Calculations on MnGa in Cmcm (+3.6% shear strain between [100] and [010]) with HISS yield a theoretical E_gap of 0.0 eV.

Calculations on AsCdGaS in R3m, rhombohedral with WC yield a V/N of 24 Å^3/atom.